formula & case & functional & remark & +5/+4 trap level above the valence band edge of amorphous InGaZnO$_{4}$ [eV] \\
\hline
an O vacancy with added S near the interface of amorphous SiO2 on amorphous InGaZnO4 & 1.3 Å into the amorphous InGaZnO4 from interface 1 & TASK & one site in one model; a metastable level in HSE06; the passivant doesn't stay bonded at the defect; includes a wider rearrangement of the stack; an unsure charge correction; the same calculation in HSE06 missed its lab check & 1.10 \\